1. a-InGaZnO₄ (cooling rate 3 K/ps), O atom (bonded to 1 In and 2 Ga; 3.23 Å from the defect) at an O vacancy (charge +2; the missing O was bonded to 3 In; nearest metals In at 1.9 Å, In at 2.3 Å, In at 2.3 Å, Ga at 3.0 Å and Ga at 3.5 Å): LAK on r²SCAN geometries (remark: such values missed their lab check; a learned potential made the glass) C_Q (e²qQ/h) of ¹⁷O 2.05 MHz
2. amorphous In-Zn oxide (In:Zn = 1:3), O atom (bonded to 4 Zn; 3.09 Å from the defect) at an O vacancy holding one H (charge +1; as H on metal; the missing O was bonded to 2 In and 1 Zn; nearest metals Zn at 1.8 Å, In at 2.1 Å, Zn at 2.7 Å, In at 2.7 Å and Zn at 2.9 Å): DFT (r2SCAN) (remark: such values missed their lab check; a learned potential made the glass; includes a lasting rearrangement of the glass) C_Q (e²qQ/h) of ¹⁷O 1.25 MHz, electric-field-gradient (EFG) asymmetry η 0.35
3. amorphous indium gallium zinc oxide with an atomic ratio of In:Ga:Zn = 4:2:3, O atom (bonded to 1 In and 3 Zn; 2.89 Å from the defect) at an O vacancy (charge 0; the missing O was bonded to 3 In and 1 Zn; nearest metals In at 1.8 Å, Zn at 1.8 Å, In at 2.5 Å, In at 3.1 Å and Zn at 3.6 Å): LAK on r²SCAN geometries (remark: such values missed their lab check; a learned potential made the glass; the sign means little, as η is near 1) C_Q (e²qQ/h) of ¹⁷O -1.50 MHz
4. amorphous indium gallium zinc oxide with an atomic ratio of In:Ga:Zn = 10:1:1, O atom (bonded to 4 In; 3.80 Å from the defect) at interstitial H (charge +1; as a hydroxyl; nearest metals Zn at 2.2 Å, In at 2.5 Å, In at 2.6 Å, In at 2.7 Å and In at 2.9 Å): LAK on r²SCAN geometries (remark: such values missed their lab check; a learned potential made the glass) C_Q (e²qQ/h) of ¹⁷O 1.87 MHz